Formula, System, Functional, Remark, XPS chemical shift of Hf 4f7/2 from the substrate component [eV]
aminated (001) surface of monoclinic HfO2 with 3.8 bridging NH2 and 3.8 bridging OH groups per nm², "surface Hf atom (bonded to 5 O and N, and to F of the adsorbate; 1.1 Å below the adsorbate-free surface's top heavy atom; Hf-O 2.08 to 2.32 Å, Hf-N 2.23 Å, Hf-adsorbate F 1.97 Å) beside reacted ClF3 (split into ClF (with no bond to the surface) and 2 × F (on Hf)), coverage 0.95 × 10¹⁴ cm⁻²", PBEsol ΔSCF on r2SCAN+rVV10 geometries, "its lab check passed, but had no case like this; the surface is metastable, as it has a lower form; other products may be lower; less sure for a transition metal in a compound", 0.27